gaseous NbCl5(PMe3), name: pentachloro(trimethylphosphine)niobium
functional: r²SCAN-D4//ωB97X-D3(BJ)
remark: not checked against measurements
vertical ionization potential: 9.13 eV
AIE: 8.48 eV
VEA: 2.14 eV
EA (adiabatic): 2.58 eV
E(neutral) − E(anion) at the anion's equilibrium geometry: 2.72 eV

gaseous YCl3(PMe3), name: trichloro(trimethylphosphine)yttrium
functional: ωB97M-V//ωB97X-D3(BJ)
remark: not checked against measurements
vertical ionization potential: 10.11 eV
AIE: 8.65 eV
EA (adiabatic): 0.56 eV
E(neutral) − E(anion) at the anion's equilibrium geometry: 1.07 eV

gaseous Si(OMe)3(acac), name: (acetylacetonato)trimethoxysilane
functional: PBE0-D3(BJ)//ωB97X-D3(BJ)
remark: not checked against measurements
vertical ionization potential: 8.61 eV
AIE: 7.89 eV
VEA: 0.27 eV
EA (adiabatic): 0.88 eV
E(neutral) − E(anion) at the anion's equilibrium geometry: 1.32 eV

gaseous PMe2(tBu), name: (tert-butyl)dimethylphosphine
functional: r²SCAN-D4//ωB97X-D3(BJ)
remark: this method's mean absolute error is over its lab check's limit
vertical ionization potential: 7.96 eV

gaseous GeMe3(CF3), name: trimethyl(trifluoromethyl)germane
functional: ωB97M-V//ωB97X-D3(BJ)
remark: not checked against measurements; probably too low, as the hole spreads too widely
vertical ionization potential: 10.78 eV

gaseous TaCl5(PH3), name: pentachloro(phosphine)tantalum
functional: CCSD(T)//ωB97X-D3(BJ)
remark: not checked against measurements
vertical ionization potential: 10.59 eV
VEA: 2.06 eV
EA (adiabatic): 2.42 eV
E(neutral) − E(anion) at the anion's equilibrium geometry: 2.73 eV

gaseous NbBr5, name: niobium pentabromide
functional: CCSD(T)//ωB97X-D3(BJ)
remark: not checked against measurements
vertical ionization potential: 9.97 eV
adiabatic ionization energy (AIE) including structural rearrangement of the cation: 9.22 eV
VEA: 3.05 eV
EA (adiabatic): 3.38 eV
E(neutral) − E(anion) at the anion's equilibrium geometry: 3.40 eV

gaseous Pd(MeCp)(allyl), name: (allyl)(methylcyclopentadienyl)palladium
functional: ωB97M-V//ωB97X-D3(BJ)
remark: not checked against measurements
vertical ionization potential: 7.06 eV
AIE: 6.69 eV
adiabatic electron affinity (rearranged anion): 0.50 eV
VDE (rearranged anion): 1.19 eV

gaseous Ir(iPr-amd)(C2H4), name: (N,N'-diisopropylacetamidinato)(ethylene)iridium
functional: PBE0-D3(BJ)//ωB97X-D3(BJ)
remark: not checked against measurements
vertical ionization potential: 6.17 eV
AIE: 5.97 eV
EA (adiabatic): 1.03 eV
E(neutral) − E(anion) at the anion's equilibrium geometry: 1.57 eV

gaseous Nb(iPr)F4, name: tetrafluoro(isopropyl)niobium
functional: PBE0-D3(BJ)//ωB97X-D3(BJ)
remark: not checked against measurements
vertical ionization potential: 10.08 eV
AIE: 8.85 eV
VEA: 0.93 eV
EA (adiabatic): 1.51 eV
E(neutral) − E(anion) at the anion's equilibrium geometry: 2.07 eV

gaseous MnCp(CO)(N2), name: carbonyl(cyclopentadienyl)(dinitrogen)manganese
functional: PBE0-D3(BJ)//ωB97X-D3(BJ)
remark: not checked against measurements; a ground state's spin is unsure
vertical ionization potential: 6.71 eV
AIE: 6.29 eV
VEA: 0.59 eV
EA (adiabatic): 0.91 eV

gaseous RuH(iPr-amd)(CO)2, name: dicarbonyl(N,N'-diisopropylacetamidinato)hydridoruthenium
functional: PBE0-D3(BJ)//ωB97X-D3(BJ)
remark: not checked against measurements
vertical ionization potential: 7.17 eV
AIE: 6.93 eV
VEA: 0.58 eV
EA (adiabatic): 0.88 eV
E(neutral) − E(anion) at the anion's equilibrium geometry: 1.62 eV

gaseous PdH(hfac), name: (hexafluoroacetylacetonato)hydridopalladium
functional: B2GP-PLYP-D3(BJ)//ωB97X-D3(BJ)
remark: not checked against measurements; spin-contaminated
vertical ionization potential: 9.86 eV

gaseous Mg(NHMe)(NEtMe), name: (ethylmethylamido)(methylamido)magnesium
functional: PBE0-D3(BJ)//ωB97X-D3(BJ)
remark: not checked against measurements
vertical ionization potential: 7.07 eV
AIE: 6.89 eV
EA (adiabatic): 0.41 eV
E(neutral) − E(anion) at the anion's equilibrium geometry: 1.04 eV